Computed values

the gas-phase dissociative ionization e⁻ + MoO2H2 → Mo(O)H2 + O⁺ + 2 e⁻ was studied in r²SCAN-D4//ωB97X-D3(BJ) (remark: not checked against measurements), where its thermodynamic energy threshold E_thr at 0 K equals 20.45 eV.
Within r2SCAN, H interstitial (H_i) near the interface, nitrided SiO2 on 4H-SiC polar faces (1.0 Å into the amorphous SiO2 from interface 2, the C face, (000-1), of 4H-SiC against nitrided SiO2, bonded to 1 O at charge +1, bonded to 1 O at charge -1) (remark: one site in one model; the H stays a proton, with its electrons on the stack's own atoms; the same calculation in HSE06 missed its lab check) is found to have an effective U for charge state 0 of 0.83 eV.
Within HSE06 on r²SCAN geometries, an O atom (bonded to 2 In and 2 Zn; 2.94 Å from the defect) at an O vacancy holding one H (charge -1; as H on metal; the missing O was bonded to 3 In and 1 Ga; nearest metals In at 1.6 Å, In at 1.7 Å, In at 2.5 Å, In at 3.3 Å and In at 3.4 Å) in non-crystalline In–Ga–Zn oxide with [In]:[Ga]:[Zn] = 4:1:1 (remark: such values missed their lab check; a learned potential made the glass; it may ionize in a larger cell; metals trap two of the electrons, and in HSE06 such forms are almost never as stable as charge +1) is found to have a C_Q(¹⁷O) of -2.01 MHz.
Ge on the Co site in CoSi2 in Fm-3m, #225 was studied in r²SCAN + defect scattering theory (remark: not checked against measurements), where its residual resistivity per atomic percent in the dilute limit equals 5.80 μΩ cm per at.%.
a single Co adatom on Cu(111) with In in a quarter of its top layer was studied in transition-state theory on r²SCAN+rVV10 (remark: not checked against measurements; a lower route may have been missed; the added element's arrangement is assumed; the prefactor is assumed, and may be tenfold off), where its adatom-surface atom exchange rate per path at 25 °C equals 0.00032 s⁻¹, its adatom-surface atom exchange rate per path at 100 °C equals 0.52 s⁻¹, its adatom-surface atom exchange rate per path at 250 °C equals 2400 s⁻¹ and its adatom-surface atom exchange rate per path at 400 °C equals 260000 s⁻¹.
the gas-phase reaction Zr(MeCp)2Me(OMe) → Zr(MeCp)2Me + OMe was studied in r²SCAN-D4//PBE0-D3(BJ) (remark: not checked against measurements), where its bond dissociation enthalpy (BDE) at 298 K equals 406.7 kJ mol⁻¹.
A Si vacancy in 3C-SiC in F-43m, #216 (3C polytype, charge -1, spin 3/2, about Td symmetry, nucleus: Si with 4 C at 1.88 to 1.89 Å, 3.58 Å from the atom with the most spin, mean of 6 alike) was studied in r²SCAN on HSE06 geometries (remark: the isotropic part lacks core polarization), where its ²⁹Si isotropic hf coupling (A_xx + A_yy + A_zz)/3 equals 0.61 MHz and its anisotropic ²⁹Si hyperfine constant b (A∥ = a + 2b) equals -0.12 MHz.
a polar Pca2_1 Hf0.5Zr0.5O2(001) slab between the (110) faces of two iridium electrodes shorted together (8 cation planes thick, ordered alloy, fcc Ir strained to fit the film, abrupt single-domain model, polarization counted from cubic fluorite, polarized from bottom to top, with one O vacancy in the outermost layer at the bottom interface, one per 79 Å², neutral cell) was studied in LDA on r²SCAN+rVV10 geometries (remark: not checked against measurements), where its ΔE_vac (ref. O2, 0 K, uncorrected) equals 3.61 eV.
Cl on the N site in wurtzite AlN (charge +1, spin 1/2, about Cs symmetry, nucleus: Al with 4 N at 1.85 to 1.92 Å, 4.84 Å from the atom with the most spin) was studied in r²SCAN on HSE06 geometries, where its quadrupole coupling constant C_Q(²⁷Al) equals 3.24 MHz and its N↑ − N↓ in the atom's Voronoi cell equals 0.010 electrons.
the gas-phase reaction SiH2Cl2 → SiCl2 + H2 was studied in PBE0-D3(BJ), where its absolute value of the TS imaginary frequency equals 1400 cm-1, its shortest Si-H distance in the transition state (breaking bond) equals 1.499 Å, its longest Si-H distance in the transition state (breaking bond) equals 1.697 Å and its TS H-H distance (new bond) equals 1.194 Å.
Within DD-PBE0 on HSE06 geometries, Ga on Si's site next to a vacancy of Si in diamond cubic Si in Fd-3m (charge 0, spin 1/2, about Cs symmetry, nucleus: Si with 4 Si at 2.36 Å, 3.83 Å from the atom with the most spin) (remark: the isotropic part lacks core polarization) is found to have a ²⁹Si isotropic hf coupling (A_xx + A_yy + A_zz)/3 of -23.2 MHz and an anisotropic ²⁹Si hyperfine constant b (A∥ = a + 2b) of -4.17 MHz.
Within ωB97M-V//PBE0-D3(BJ), the gas-phase reaction IrHBr2 → IrBr + HBr (remark: not checked against measurements; spin-orbit coupling is treated only roughly) is found to have a ΔH(298 K) of reaction of 232.6 kJ mol⁻¹, a reaction Gibbs energy, Δ_rG, at T = 298 K and p = 1 bar of 195 kJ mol⁻¹, a reaction Gibbs energy, Δ_rG, at T = 500 K and p = 1 bar of 168 kJ mol⁻¹ and a reaction Gibbs energy, Δ_rG, at T = 700 K and p = 1 bar of 142 kJ mol⁻¹.
Within r²SCAN+rVV10 on r²SCAN geometries, an In atom dissolved interstitially in amorphous Si3N4 (charge state +2, E_F at midgap, averaged over the lowest-energy site of each cell) (remark: not checked against measurements; a learned potential made the glass; the guest binds to a flaw of the glass in some cells; the glass settled further in some cells) is found to have a heat of solution relative to bulk In of 2.50 eV and a solution energy (atomic In reference) of -0.15 eV.
the gas-phase protolysis TiCpCl3 + HCOOH → Ti(HCOO)CpCl2 + HCl was studied in PBE0-D3(BJ)//ωB97X-D3(BJ) (remark: the same calculation in ωB97M-V missed its lab check on transition metals' reaction enthalpies), where its molar reaction enthalpy Δ_rH at T = 298 K equals 23.0 kJ mol⁻¹.
the elementary step cyclo[CH2CH2CH2CH2CH2CH2CHCH]* → cyclo[CH2CH2CH2CHCH2CH2CHCH]* + H* on the Ir(211) surface was studied in harmonic transition-state theory on RPBE//rev-vdW-DF2, where its 200 °C forward rate constant, log10(k/s⁻¹) equals 2.3, its 300 °C forward rate constant, log10(k/s⁻¹) equals 4.1, its 400 °C forward rate constant, log10(k/s⁻¹) equals 5.4, its log10 of the backward rate constant in site⁻¹ s⁻¹ at 300 °C and unit coverages equals 5.5 and its log10 of the reactive sticking probability at 300 °C equals -4.3.
Within r²SCAN ΔSCF on r²SCAN+rVV10 geometries, an O atom (in C6H17HfN2O2; bonded to H, O and Hf; donating an H bond to O) of the adsorbed product of the step O-Hf(NEtMe)3* + H2O2 → O-Hf(NEtMe)2(OOH)* + HNEtMe (earlier: Hf(NEtMe)4 binds at O-H and loses NEtMe as HNEtMe) on SiO2(101) (α-cristobalite, single SiOH: 4.9 nm⁻²) (adsorbed at an areal density of 0.61/nm²) (remark: not checked against measurements; the product may have lower forms) is found to have an initial-state part of the O 1s shift (relative to O bonded to H and O in gaseous H2O2) of 0.50 eV.
Within r²SCAN-D4/SMD//B3LYP-D4, the Ge(OH)3-OSiH3 + OH⁻ reaction (aqueous, Ge-O cleavage, SiGe oxide cluster model) (3 added explicit waters, c(etchant) = 1 mol/L, associative path instead of the lowest path located) (remark: this method missed its lab check) is found to have a Gibbs energy of activation at 25 °C taken as the largest increase from the reactants or any preceding minimum of 29.8 kJ mol⁻¹.
Within harmonic transition-state theory on optB88-vdW//rev-vdW-DF2, the reaction Ni(Cp)* → Ni* + (Cp)* on Al/Ni-terminated NiAl(110) precovered with 2.1 I per nm² (A = 0.94 nm²) (remark: the same calculation in rev-vdW-DF2 missed its lab check on clean surfaces' barriers; only an estimate, as no saddle converged) is found to have a 200 °C forward rate constant, log10(k/s⁻¹) of -3.3, a 300 °C forward rate constant, log10(k/s⁻¹) of -0.5, a 400 °C forward rate constant, log10(k/s⁻¹) of 1.5 and a log10 of the backward rate constant in site⁻¹ s⁻¹ at 300 °C and unit coverages of 9.6.
The etch step (*Ge)SiHF2 + HF(g) → *GeH + SiHF3(g) (HF breaking the last Si-Ge back bond) on Ge(111) with a monolayer of H (one on each outermost Ge atom) (in-plane cell area of 1.25 nm²) was studied in r²SCAN+rVV10, where its zero-point contribution to the activation barrier measured from the adsorbed reactant equals -0.12 eV, its zero-point correction to the barrier measured from the separated reactants equals -0.06 eV, its ΔZPE_ads (before reaction) equals 0.06 eV and its ZPVE term in ΔE_r (sep. reactants → sep. products) equals 0.02 eV.
Within r²SCAN on r²SCAN+rVV10 geometries, a Si atom (in C6H15NSi; bonded to H and N, and to 3 Co of the surface) of reacted SiH3(NiPr2) (split into C6H15NSi (on Co) and 2 × H (on Co)) on adsorbate-free Co (0001) facet (adsorbed at an areal density of 1.19/nm²) (remark: other products may be lower) is found to have a Bader effective charge of silicon in the ground state of 1.59 e, a final-state partial charge on Si from Bader analysis, including the charge of the core hole of 0.77 e and an adsorbate's uptake of Bader electrons in response to core ionisation (overstates the charge transfer) of 1.34.
Within LAK on r²SCAN geometries, an O atom (bonded to 1 Ga and 3 Zn; 3.84 Å from the defect) at an O vacancy holding one H (charge -1; as H on metal; the missing O was bonded to 1 Ga and 3 Zn; nearest metals Zn at 1.4 Å, Zn at 1.4 Å, Zn at 1.6 Å, Zn at 3.4 Å and Zn at 3.4 Å) in amorphous In-Ga-Zn oxide (In:Ga:Zn = 1:3:6) (remark: such values missed their lab check; a learned potential made the glass; metals trap two of the electrons, and in HSE06 such forms are almost never as stable as charge +1) is found to have a C_Q(¹⁷O) of -2.75 MHz.
CH3O* → HCHO* + H* on Mo(321) was studied in rev-vdW-DF2 (remark: this method missed its lab check), where its forward activation barrier from the adsorbed reactant equals 0.72 eV.
the gas-phase dissociative ionization e⁻ + Hf(NMe2)3(NEtMe) → Hf(NMe2)2(NEtMe)⁺ + NMe2 + 2 e⁻ was studied in B2GP-PLYP-D3(BJ)//ωB97X-D3(BJ) (remark: not checked against measurements), where its thermodynamic energy threshold E_thr at 0 K equals 9.34 eV.
Within r²SCAN+rVV10, tetragonal (P42/nmc) Hf0.5Zr0.5O2 with Pb on 9.38% of the cation sites and compensating vacancies on 4.69% of the O sites (stress-free, one quasi-random Zr15Hf14Pb3O61 cell) (remark: the tetragonal cell is distorted, and is tetragonal only on average) is found to have a cell volume per cation of 34.18 Å^3.
hexagonal ZnO (P63mc) in which Sn substitutes for 1.39% of the Zn (dopant concentration 5.9×10²⁰ cm⁻³) (periodic dopants in charge state q = 0, undoped lattice parameters from r2SCAN, w/o SOC) was studied in r2SCAN (remark: not checked against measurements; its carriers just fill a band of the ordered array, and might be free in a random alloy), where its VBM energy of the doped crystal relative to the pristine VBM, after alignment at the host cores equals -0.015 eV, its fraction of spectral weight preserved at the valence band edge equals 98 %, its tin character of the valence band edge equals 0.0 %, its CBM shift upon doping, with host-core alignment equals -0.248 eV, its Bloch spectral weight of the CB edge equals 85 % and its projection of the CBM state onto Sn equals 8.6 %.
an O vacancy with added Cl near the interface of amorphous SiO2 on amorphous InGaZnO4 (model 2) (5.7 Å into the amorphous SiO2 from interface 1) was studied in r2SCAN (remark: one site in one model; one charge is only metastable; the same calculation in HSE06 missed its lab check), where its +1/0 trap level above the valence band edge of amorphous InGaZnO4 equals 2.81 eV.
Within optB88-vdW//rev-vdW-DF2, the reaction Pt(acac)* → Pt(CH3C(O)CHC(CH2)O)* + H* on Pt(111) (acac: acetylacetonate) (remark: this method puts whole depositions too far uphill) is found to have a ΔE_rxn (species adsorbed separately) of -0.11 eV.
Within LC-ωPBE-D3(BJ)/SMD//B3LYP-D4, the aqueous reaction HF + Ti(OH)3(OTiF(OH)2) → TiF2(OH)2 + Ti(OH)4 (undissociated molecules at 1 mol/L in pure water, no explicit solvent) (remark: checked against only a few measurements; the continuum hydrates HF too weakly) is found to have a ΔG_rxn at 25 °C of -36.3 kJ mol⁻¹.
P on N's site in ScAl7N8 in Cm (an ordered alloy, on the 2a site with 4 Al neighbours at a mean 1.94 Å) was studied in DD-RSH-CAM (remark: an unsure finite-size correction), where its E(6+/2+) - E_VBM equals 1.23 eV and its E_CBM - E(6+/2+) equals 4.79 eV.
Within r²SCAN+rVV10, Dy-doped monoclinic ZrO2 (P21/c) with Dy on 6.25% of cation sites and charge-compensating vacancies on 1.56% of O sites (no applied stress, one SQS realization with cell contents Zr30Dy2O63) is found to have an effective number of nearest neighbors of Dy of 6.8, a mean bond length at Dy sites of 2.280 Å, an effective number of nearest neighbors of Zr of 6.6, a mean bond length at Zr sites of 2.139 Å, an effective number of nearest neighbors of O of 3.4 and a mean bond length at O sites of 2.145 Å.
Within transition-state theory on HSE06-D3(BJ)//r²SCAN+rVV10, the reaction Mo(CO)5* + H2 → Mo(CO)5(H2) (which leaves the surface) on hydroxylated monoclinic ZrO2(-111), with 4.5 bridging OH per nm², carrying the product of Mo(CO)6 → Mo(CO)5* + CO (lateral cell area 1.33 nm², under 10 Pa of gas) (remark: not checked against measurements) is found to have a log10 of the net turnover frequency in s⁻¹ at 150 °C, neglecting competing reactions of -7.6, a log10 of the net turnover frequency in s⁻¹ at 250 °C, neglecting competing reactions of -5.3, a log10 of the net turnover frequency in s⁻¹ at 350 °C, neglecting competing reactions of -3.9 and a log10 of the net turnover frequency in s⁻¹ at 450 °C, neglecting competing reactions of -2.9.
the reaction GeF3(OH)(g) → GeF3(g) + OH(g) was studied in ωB97M-V//ωB97X-D3(BJ) (remark: not checked against measurements), where its bond dissociation energy D_0 equals 4.34 eV.